Calculated properties

formula & space group & theory & remark & total energy minus that of the P31m configuration in which 67% of pairs are unlike [meV/atom] \\
\hline
Ga3Al3As2PSb3 & P31c & PBEsol0 & doubtful: it includes the strain energy of another functional's geometry & 0.867 \\